Y3Co2Ge3(100) surface (space group Cmcm), Y3Co2Ge3-terminated, with Y3Co2Ge3 beneath
functional: DFT-r2SCAN
change in distance of the outermost Y atoms from the slab midplane on relaxation: -0.03 Å
change in distance of the outermost Co atoms from the slab midplane on relaxation: -0.07 Å